Calculated properties

compound & system & functional & remark & result \\
\hline
In on Al's site near the interface of amorphous Al2O3 on amorphous InGaZnO4 & 0.2 Å into the amorphous InGaZnO4 from interface 1, at a site bonded to 5 O & DFT-HSE06 & one site in one model; a metastable level; this method missed its lab check & unrelaxed trap level (+1 → 0, initial-state geometry) above the valence band top of amorphous InGaZnO4 2.48 eV; E_rel (q: +1 → 0, after the vertical transition) 1.55 eV; 1D configuration coordinate offset ΔQ, charge states +1/0 4.6 amu^½ Å \\
oxygen vacancy (V_O) close to the interface between amorphous HfO2 and amorphous InGaZnO4 & z = 4.0 Å into a-InGaZnO4 (z = 0 at interface 1), bonding neighbors: 3 Ga & DFT-HSE06 & one site in one model; a metastable level; the glass itself may hold the carrier; not converged with the cell's size; this method missed its lab check; includes rebonding & unrelaxed trap level (+1 → 0, initial-state geometry) above the valence band top of amorphous InGaZnO4 3.36 eV; E_rel (q: +1 → 0, after the vertical transition) 1.31 eV; unrelaxed trap level (0 → +1, initial-state geometry) above the valence band top of amorphous InGaZnO4 0.91 eV; E_rel (q: 0 → +1, after the vertical transition) 1.14 eV; 1D configuration coordinate offset ΔQ, charge states +1/0 14.1 amu^½ Å \\
an O vacancy near the interface of amorphous SiO2 on amorphous InGaZnO4 (model 2) & 0.5 Å into the amorphous InGaZnO4 from interface 2, at a site bonded to 2 In + 1 Si & DFT-HSE06 & one site in one model; a metastable level; the glass itself may hold the carrier; this method missed its lab check; includes rebonding & unrelaxed trap level (0 → +1, initial-state geometry) above the valence band top of amorphous InGaZnO4 0.03 eV; E_rel (q: 0 → +1, after the vertical transition) 1.76 eV; 1D configuration coordinate offset ΔQ, charge states +1/0 15.1 amu^½ Å \\